First-principles data

PBEsol gives one copper adatom on a 1×1 commensurate aluminum overlayer two atomic layers thick on Ru(0001) (remark: the same calculation in r2SCAN+rVV10 missed its lab check on metal adatoms; the adatom is metastable, as it's lower once it enters or rearranges the surface; the added element's arrangement is assumed) an E$_{ad}$, free-atom reference (negative for exothermic adsorption) of -2.765 eV.
PBEsol gives a single Ti adatom on Cu(110) (remark: the same calculation in r2SCAN+rVV10 missed its lab check on metal adatoms; the adatom is metastable, as it's lower once it enters or rearranges the surface) an E$_{ad}$, free-atom reference (negative for exothermic adsorption) of -4.639 eV.
r2SCAN+rVV10 gives a single Nb adatom on a 1-ML pseudomorphic Nb film on W(110) (remark: this method missed its lab check on metal adatoms; the added element's arrangement is assumed) an E$_{ad}$, free-atom reference (negative for exothermic adsorption) of -5.109 eV.
RPBE gives isolated Ru_ad on Mo(110) (biaxial tension, ε = 1.5%) (remark: the same calculation in r2SCAN+rVV10 missed its lab check on metal adatoms) an E$_{ad}$, free-atom reference (negative for exothermic adsorption) of -5.798 eV.